Computed values

SnMoS2Se2 [Pm] by LDA -> calculated VBM–CBM gap 0.0 eV
beta-trilithium tantalate [C2/c], -2% uniaxial deformation along [100] by GGA-PBEsol (remark: doubtful) -> directionally averaged hole effective mass (harmonic mean) 1.817 m_0
Ni6IrCo [P4/mmm] by PBEsol+DMFT -> calculated VBM–CBM gap 0.0 eV
B2 ScAu by LDA -> bulk modulus B$_0$ 129 GPa